Computed values

| Compound | Space group | Theory | Volume per atom [Å³ per atom] |
|---|---|---|---|
| SnPb3Ge4Si4 | #8 | PBEsol | 26.5 |